Simulation summary

DFT (r2SCAN) gives Sr$_7$H$_{12}$Cl$_2$ in P$\bar{6}$, hexagonal (evaluated at temperature T = 300 K) a cubic forces at classical thermal displacements percent of harmonic of 20, a four phonon percent of heat carrying phonons scattering of 10 and a tunnelling percent of conductivity of 4. HSE06+SOC predicts that electrons in AuIn$_5$S$_8$ in F$\bar{4}$3m, cubic has a Seebeck coefficient at 600 K (doping 1e+18 per cm³) of -306 μV/K, a Seebeck coefficient at 600 K (doping 1e+19 per cm³) of -142 μV/K and a Seebeck coefficient at 600 K (doping 1e+20 per cm³) of -44 μV/K. r2SCAN+SOC predicts that holes in Ca4Bi6O13 in Amm2 has a highest power factor over relaxation time (300 K) of 6.9 ×10¹⁰ W/(m K² s), a highest power factor over relaxation time (600 K) of 11 ×10¹⁰ W/(m K² s) and a highest power factor over relaxation time (900 K) of 14 ×10¹⁰ W/(m K² s). DFT (r2SCAN) gives NbNi$_6$Al in P4/mmm, tetragonal a resistivity rise at 300 K of 0.38 % per K, a resistivity at 77 K of 2.1 μΩ cm, a resistivity of 8nm wire along best of three axes at 300 K of 49 μΩ cm, a current weighted mean free path at 300 K of 28 nm, a Drude lifetime at 300 K of 58 fs and an electronic thermal conductivity by Wiedemann Franz at 300 K of 43 W/(m K). DFT (r2SCAN) predicts that MgGe(SO$_4$)$_3$ in R3c, rhombohedral has a powder d of 0.50 pm/V, a largest d with pump and harmonic polarised alike of 0.72 pm/V and a Miller ratio of 0.145 pm/V. DFT (r2SCAN) predicts that BaGe in Cmcm, orthorhombic has a mean phonon frequency (Ba) of 79 cm-1 and a mean phonon frequency (Ge) of 121 cm-1. r2SCAN+rVV10 and r2SCAN predicts that Sb$_2$S$_3$ in P$\bar{1}$, triclinic has a mean longitudinal polar phonon of 30 meV. HSE06+SOC gives electrons in Ag$_5$AsSe$_4$ in P1, triclinic a Seebeck coefficient at 600 K (doping 1e+18 per cm³) of -563 μV/K, a Seebeck coefficient at 600 K (doping 1e+19 per cm³) of -368 μV/K, a Seebeck coefficient at 600 K (doping 1e+20 per cm³) of -195 μV/K and a Seebeck coefficient at 600 K (doping 1e+21 per cm³) of -88 μV/K. DFT (r2SCAN) predicts that V2P in Pnma has a resistivity rise at 300 K of 0.39 % per K, a resistivity at 77 K of 4.9 μΩ cm, a resistivity of 8nm wire along best of three axes at 300 K of 51 μΩ cm, a current weighted mean free path at 300 K of 2.8 nm, a Drude lifetime at 300 K of 7.7 fs and an electronic thermal conductivity by Wiedemann Franz at 300 K of 15 W/(m K). r2SCAN+SOC gives electrons in CdIn$_4$As$_4$Se in R3m, rhombohedral (remark: The undoped crystal's own electrons and holes change the coefficient by 10 μV/K or more up to 10¹⁸ per cm³ at 600 K and up to 10¹⁸ at 900 K, and the second set's often at heavier doping and lower temperature too. Those values hang on the gap, and on giving electrons and holes the same relaxation time. r2SCAN usually makes a gap too narrow. HSE06 gives these bands a gap of 0.35 eV) a highest power factor over relaxation time (300 K) of 0.45 ×10¹⁰ W/(m K² s), a highest power factor over relaxation time (600 K) of 1.7 ×10¹⁰ W/(m K² s) and a highest power factor over relaxation time (900 K) of 3.4 ×10¹⁰ W/(m K² s). r2SCAN+SOC predicts that electrons in Ag$_5$PTe$_2$S$_4$ in Amm2, orthorhombic (remark: The undoped crystal's own electrons and holes change the coefficient by 10 μV/K or more up to 10²⁰ per cm³ at 300 K, up to 10²⁰ at 600 K and up to 10²⁰ at 900 K, and the second set's often at heavier doping and lower temperature too. Those values hang on the overlap, and on giving electrons and holes the same relaxation time. r2SCAN can close a real gap. HSE06 gives these bands a gap of 0.16 eV) has a highest power factor over relaxation time (300 K) of 30 ×10¹⁰ W/(m K² s), a highest power factor over relaxation time (600 K) of 38 ×10¹⁰ W/(m K² s) and a highest power factor over relaxation time (900 K) of 28 ×10¹⁰ W/(m K² s). DFT (r2SCAN) predicts that Ba2Zn7F18 in P-1 (at 300 K) has a median free path (heat carriers) of 18 nm, a median speed (heat carriers) of 2.3 km/s and a median lifetime (heat carriers) of 6.1 ps. DFT (r2SCAN) gives CoSbS3 in Pnma a rms displacement at 298 K (S, a) of 0.096 Å, a rms displacement at 298 K (S, b) of 0.082 Å and a rms displacement at 298 K (S, c) of 0.091 Å. DFT (r2SCAN) gives CuU3O10 in P-1 a rms displacement at 298 K (Cu, a) of 0.100 Å, a rms displacement at 298 K (Cu, b) of 0.100 Å, a rms displacement at 298 K (Cu, c) of 0.064 Å, a rms displacement at 298 K (U, a) of 0.066 Å, a rms displacement at 298 K (U, b) of 0.070 Å and a rms displacement at 298 K (U, c) of 0.064 Å. HSE06+SOC gives electrons in C$_4$H$_{14}$O$_6$P$_2$Sn in P2$_1$/c, monoclinic a Seebeck coefficient at 900 K (doping 1e+18 per cm³) of -738 μV/K, a Seebeck coefficient at 900 K (doping 1e+19 per cm³) of -540 μV/K, a Seebeck coefficient at 900 K (doping 1e+20 per cm³) of -342 μV/K and a Seebeck coefficient at 900 K (doping 1e+21 per cm³) of -145 μV/K. DFT (r2SCAN) gives CrN in P6$_3$/mmc, hexagonal (evaluated at temperature T = 600 K) a lattice thermal conductivity of 33 W/(m K), an isotopically pure lattice thermal conductivity of 33 W/(m K), a lattice thermal conductivity in 100 nm grains of 18 W/(m K), a lattice thermal diffusivity of 7.7 mm²/s, an isochoric heat capacity of 4.27 MJ/(m³ K) and a heat capacity weighted anharmonic linewidth percent of frequency of 1.3.